KTlIn2TeSe3 [C2/c, #15]
functional: r2SCAN+rVV10
density: 5.36 g/cm³
energy above competing phases: 35 meV/atom
cohesive energy: 3.20 eV/atom

NaCaLa(O2)F4 [Cm]
functional: PBEsol
volume: 15 Å³ per atom

MgZn2As2 [Ibca, #73]
functional: r2SCAN
shear modulus: 33 GPa
Young's modulus: 84 GPa

WSe2 [P63mc]
functional: r2SCAN+rVV10
shear modulus: 37 GPa
Young's modulus: 89 GPa
expt.: WSe2 (P63/mmc): Young's modulus = 258.6 GPa (monolayer)

TaNb5InSn [Pmm2]
functional: r2SCAN
shear modulus: 31 GPa
Young's modulus: 87 GPa

NaAlTe2 [Ibam], (100) surface
functional: r2SCAN+rVV10
ionization potential: 5.9 eV

Zr3W2N8 [Cmce]
functional: r2SCAN
bulk modulus: 172 GPa

LiCu4B9C12N9I5 [P1, #1], gap: HSE06, wavelength: 589, thickness: 500
functional: r2SCAN+rVV10 with independent particles and HSE06's gap
spread of the onset of absorption between polarisations: 2.22 eV
absorption coefficient at 589 nm: 4.64 per μm
limiting solar efficiency of a film 500 nm thick: 30.4 %
electronic permittivity by independent particles: 6.43

InZr2Se4 [P2/m, #10]
functional: r2SCAN
resistivity at 300 K of a square wire 8 nm wide in r2SCAN, with any correction for spin-orbit coupling: 94.9 μΩ cm
Drude lifetime of the electrons at 300 K in r2SCAN, with any correction for spin-orbit coupling: 6.0 fs
phonon-limited resistivity at 77 K by Ziman's formula: 22.32 μΩ cm
plasma energy in r2SCAN, with any correction for spin-orbit coupling: 2.71 eV
rise of the phonon-limited resistivity with temperature at 300 K in r2SCAN, with any correction for spin-orbit coupling: 0.347 % per K
ratio of the highest to the lowest resistivity by direction in r2SCAN, with any correction for spin-orbit coupling: 4.72

Ba5La3Zn3TaO15 [P63mc, #186]
functional: r2SCAN
density: 6.64 g/cm³
energy above competing phases: 11 meV/atom
cohesive energy: 5.78 eV/atom

Sr3NdO4 [Pm-3m, #221]
functional: r2SCAN
bulk modulus: 108 GPa

Nb5GeSb2 [I4/mcm], (211) surface
functional: r2SCAN+rVV10
work function: 3.9 eV

In2PS [I41/amd, #141]
functional: r2SCAN
energy of formation: -0.4 eV per atom

As2TeS2 [P21/c, #14]
functional: HSE06
theoretical least direct gap: 2.10 eV

Li4Cu3Ge2C6 [P-3m1]
functional: r2SCAN
volume: 13 Å³ per atom

BaPtO3 [Pnma], temperature: 300
functional: Boltzmann equation in r2SCAN
mean lattice thermal conductivity at 300 K by the Boltzmann equation in r2SCAN: 10.53 W/(m K)
lattice thermal conductivity in r2SCAN at 300 K in the worst direction: 2.64 W/(m K)
ratio of the lattice thermal conductivity in r2SCAN at 300 K in the best direction to that in the worst: 10.0
mean width of the phonons, as a share of their frequency, in r2SCAN at 300 K: 1.3 %
share of the lattice thermal conductivity that is tunnelling between modes at 300 K by the Boltzmann equation in r2SCAN: 2.32 %

Li2Sr4Ca7Si4S14 [P-3m1, #164]
functional: r2SCAN+rVV10
bulk modulus: 59 GPa

ordered Mg0.8Cd0.2Sb2 [I41, #80], temperature: 600, bands: hse06, carriers: holes, doping: 19
functional: strained cells' stresses (r2SCAN+rVV10)
longitudinal modulus, as AMSET was given it: 54 GPa

TlSrSb3Si2O13 [P-31m, #162], temperature: 300
functional: Boltzmann equation in r2SCAN+rVV10
mean lattice thermal conductivity at 300 K by the Boltzmann equation in r2SCAN: 7.13 W/(m K)
mean width of the phonons, as a share of their frequency, at 300 K by the Boltzmann equation in r2SCAN: 1.20 %
share of the lattice thermal conductivity that is tunnelling between modes at 300 K by the Boltzmann equation in r2SCAN: 8.00 %

TaIrGe [F-43m, #216], (110) slab
functional: r2SCAN
work function: 4.5 eV

LiPd2Cu2 [R-3m, #166]
functional: r2SCAN
energy of formation: -0.2 eV per atom

NaMn2Te3 [P-3m1, #164], double counting: fixed, bands: r2scan, kelvin: 600, wavelength: 5000
functional: r2SCAN+DMFT at 600 K with no U on the anions and a fixed double counting, paramagnetic, from the conductivity under 0.5 eV
plasma energy of the conductivity under 0.5 eV by DMFT: 2.40 eV

Pd2TiO6 [P21/m, #11], temperature: 300
functional: Boltzmann equation in the hybrid HSE06
mean lattice thermal conductivity at 300 K by the Boltzmann equation in HSE06: 23.08 W/(m K)
lattice thermal conductivity in its worst direction at 300 K by the Boltzmann equation in HSE06: 8.21 W/(m K)
ratio of the best direction's lattice thermal conductivity to the worst's at 300 K by the Boltzmann equation in HSE06: 5.54
mean width of the phonons, as a share of their frequency, at 300 K by the Boltzmann equation in HSE06: 1.59 %
share of the lattice thermal conductivity that is tunnelling between modes at 300 K by the Boltzmann equation in HSE06: 1.98 %

SrLa2B15H2 [I4/mmm, #139]
functional: PBEsol
net moment: 0.0 μB per atom

TiNb2V2O6 [Cmcm], (311) surface
functional: r2SCAN+U
remark: may be polar
surface energy: 1.8 J/m²

MgSb2 [Immm, #71], (011) slab
functional: r2SCAN+rVV10
work function: 4.6 eV

ZnCN2 [P42/mmc], (111) surface
functional: r2SCAN+rVV10
surface energy: 0.6 J/m²

GeBr2 [P42/mnm], (101) surface
functional: r2SCAN
ionization potential: 5.7 eV

pyrite-type MgTe2 [Pa-3]
functional: HSEsol
electronic permittivity: 8.57
lowest optical vibration at Γ: 60 cm⁻¹
highest vibration at Γ, with the longitudinal shift: 259 cm⁻¹

SrCdZnSb2 [P3m1, #156], (0001) slab
functional: r2SCAN
surface energy: 0.3 J/m²

verbeekite (PdSe2)
functional: r2SCAN
bulk modulus: 54 GPa

Ta6O [Fddd], (031) surface
functional: r2SCAN
work function: 4.6 eV